Calculated properties

Q: What does r2SCAN meta-GGA give for Fe3Y (space group R-3m, #166)?
A: The ρ_calc is 6.761 g cm⁻³, the average nearest-neighbour interatomic distance is 2.598 angstrom, the cell parameter a is 5.187 angstrom, the unit-cell parameter c is 24.33 angstrom and the d_avg (Fe site to first-shell neighbours) is 2.536 angstrom.
Experimentally, it has a = 5.133, c = 24.6 Å (PuNi3 type).

Q: What does r2SCAN meta-GGA give for LuOSi (space group R-3m, #166)?
A: The ρ_calc is 7.478 g cm⁻³, the average nearest-neighbour interatomic distance is 2.261 angstrom, the cell parameter a is 3.717 angstrom, the unit-cell parameter c is 24.39 angstrom and the mean Lu-site bond distance (CN = 4) is 2.222 angstrom.

Task: estimate the r2SCAN+D3(BJ) result for Se6Sn2Te (space group P-31m, #162).
Answer: ρ_calc 5.752 g cm⁻³, average nearest-neighbour interatomic distance 2.728 angstrom, cell parameter a 6.691 angstrom, unit-cell parameter c 6.246 angstrom and mean Se-site bond distance (CN = 3) 2.747 angstrom

Task: estimate the r2SCAN meta-GGA result for Ag2Cu2InMgSc2 (space group P-4m2, #115).
Answer: ρ_calc 6.746 g cm⁻³, average nearest-neighbour interatomic distance 2.821 angstrom and mean Mg-site bond distance (CN = 8) 2.811 angstrom

Task: estimate the r2SCAN+D3(BJ) result for Hf2Te6Ti (space group C2/m, #12).
Answer: ρ_calc 7.314 g cm⁻³, average nearest-neighbour interatomic distance 2.823 angstrom, cell parameter a 15.04 angstrom, cell length b 3.902 angstrom, unit-cell parameter c 9.521 angstrom and angle β between the conventional lattice vectors a and c 108.0 deg

Task: estimate the HSE06 hybrid DFT result for GaInN4Y2 (space group Cmmm, #65).
Answer: ρ_calc 6.537 g cm⁻³ and mean Ga-site bond distance (CN = 6) 2.351 angstrom

Task: estimate the HSE06 hybrid DFT result for KLiO4W (space group I-4, #82).
Answer: ρ_calc 3.583 g cm⁻³, average nearest-neighbour interatomic distance 1.952 angstrom, cell parameter a 5.687 angstrom, unit-cell parameter c 8.422 angstrom and mean W-site bond distance (CN = 4) 1.779 angstrom

Q: What does r2SCAN meta-GGA give for Al5Ga3N6Sb2 (space group Cm, #8)?
A: The ρ_calc is 4.873 g cm⁻³, the average nearest-neighbour interatomic distance is 2.007 angstrom, the cell parameter a is 11.24 angstrom, the cell length b is 6.665 angstrom, the unit-cell parameter c is 8.202 angstrom and the angle β between the conventional lattice vectors a and c is 131.8 deg.

Q: What does r2SCAN meta-GGA give for fcc Al?
A: The ρ_calc is 2.823 g cm⁻³, the average nearest-neighbour interatomic distance is 2.821 angstrom, the cell parameter a is 3.989 angstrom and the mean Al-site bond distance (CN = 12) is 2.821 angstrom.
As measured, it has a density of 2.7 g/cm³ (cubic, 293 K) and a = 4.05 Å (fcc, 298 K, X-ray diffraction).

Task: estimate the r2SCAN meta-GGA result for Mo3Rh (space group Pm-3n, #223).
Answer: ρ_calc 10.63 g cm⁻³, average nearest-neighbour interatomic distance 2.554 angstrom, cell parameter a 4.961 angstrom and mean Rh-site bond distance (CN = 12) 2.773 angstrom

Q: What does r2SCAN meta-GGA give for HgPb2S5Sn2 (space group Cm, #8) (ordered Cm structure with 38% unlike-atom pairs)?
A: The ρ_calc is 6.505 g cm⁻³, the average nearest-neighbour interatomic distance is 2.647 angstrom, the cell parameter a is 34.15 angstrom, the cell length b is 4.199 angstrom, the unit-cell parameter c is 7.325 angstrom and the angle β between the conventional lattice vectors a and c is 100.1 deg.

Task: estimate the HSE06+D3 result for AlInTe3 (space group R3m, #160).
Answer: ρ_calc 5.530 g cm⁻³, average nearest-neighbour interatomic distance 2.760 angstrom, cell parameter a 4.168 angstrom, unit-cell parameter c 31.41 angstrom and d_avg (Te site to first-shell neighbours) 2.806 angstrom

Q: What does r2SCAN+D3(BJ) give for S5Te3Zr4 (space group Pm, #6)?
A: The ρ_calc is 4.795 g cm⁻³, the average nearest-neighbour interatomic distance is 2.638 angstrom, the cell parameter a is 6.535 angstrom, the cell length b is 3.786 angstrom, the unit-cell parameter c is 12.72 angstrom and the angle β between the conventional lattice vectors a and c is 92.51 deg.

Task: estimate the r2SCAN meta-GGA result for BaSrPt2Ga3 (space group Cm).
Answer: ρ_calc 8.570 g cm⁻³, average nearest-neighbour interatomic distance 2.763 angstrom, cell parameter a 11.62 angstrom, cell length b 4.174 angstrom, unit-cell parameter c 7.698 angstrom and angle β between the conventional lattice vectors a and c 121.2 deg

Q: What does r2SCAN meta-GGA give for NiO8Pb2Pd (space group Imm2, #44)?
A: The ρ_calc is 8.269 g cm⁻³, the average nearest-neighbour interatomic distance is 1.950 angstrom, the cell parameter a is 6.618 angstrom, the cell length b is 6.655 angstrom, the unit-cell parameter c is 6.452 angstrom and the mean Pb-site bond distance (CN = 6) is 2.138 angstrom.

Task: estimate the r2SCAN meta-GGA result for BaSiZn2 (space group P6_3/mmc, #194).
Answer: ρ_calc 5.223 g cm⁻³, average nearest-neighbour interatomic distance 2.771 angstrom, cell parameter a 4.303 angstrom, unit-cell parameter c 11.74 angstrom and smallest separation between any zinc atom and another atom 2.581 angstrom

Q: What does DFT (PBEsol) give for Ag3Zn (space group Fm-3m, #225)?
A: The ρ_calc is 10.09 g cm⁻³, the average nearest-neighbour interatomic distance is 2.750 angstrom, the cell parameter a is 6.350 angstrom and the mean Ag-site bond distance (CN = 8) is 2.750 angstrom.

Q: What does r2SCAN meta-GGA give for GeO6PtSr2 (space group Fm-3m, #225)?
A: The ρ_calc is 7.557 g cm⁻³, the average nearest-neighbour interatomic distance is 2.072 angstrom, the cell parameter a is 7.795 angstrom and the mean Ge-site bond distance (CN = 6) is 1.884 angstrom.

Task: estimate the r2SCAN meta-GGA result for GePt3S4 (space group Pmm2, #25).
Answer: ρ_calc 8.528 g cm⁻³, average nearest-neighbour interatomic distance 2.267 angstrom, cell parameter a 3.731 angstrom, cell length b 7.064 angstrom, unit-cell parameter c 5.807 angstrom and mean Pt-site bond distance (CN = 4) 2.370 angstrom

Task: estimate the r2SCAN meta-GGA result for LaWO4 (space group I41/a).
Answer: ρ_calc 7.482 g cm⁻³, average nearest-neighbour interatomic distance 1.956 angstrom, cell parameter a 5.449 angstrom, unit-cell parameter c 11.56 angstrom and mean W-site bond distance (CN = 4) 1.855 angstrom

Task: estimate the HSE06 hybrid DFT result for CdHg3S4 (space group Pc, #7).
Answer: ρ_calc 6.737 g cm⁻³, average nearest-neighbour interatomic distance 2.560 angstrom, cell parameter a 7.251 angstrom, cell length b 8.375 angstrom, unit-cell parameter c 7.256 angstrom and angle β between the conventional lattice vectors a and c 109.5 deg

Task: estimate the r2SCAN meta-GGA result for BCHf4 (space group I4_1md, #109).
Answer: ρ_calc 11.89 g cm⁻³, average nearest-neighbour interatomic distance 2.290 angstrom, cell parameter a 7.739 angstrom, unit-cell parameter c 6.873 angstrom and mean B-site bond distance (CN = 6) 2.344 angstrom

Task: estimate the r2SCAN meta-GGA result for AlGa3Na4O8 (space group P1, #1).
Answer: ρ_calc 3.668 g cm⁻³, average nearest-neighbour interatomic distance 1.930 angstrom, cell parameter a 5.261 angstrom, cell length b 5.488 angstrom, unit-cell parameter c 7.152 angstrom and d_avg (Na site to first-shell neighbours) 2.296 angstrom

Task: estimate the r2SCAN meta-GGA result for Zr2CoNiSi2 (space group R-3m).
Answer: ρ_calc 5.916 g cm⁻³, average nearest-neighbour interatomic distance 2.452 angstrom, cell parameter a 3.844 angstrom, unit-cell parameter c 23.44 angstrom and mean Zr-site bond distance (CN = 10) 2.940 angstrom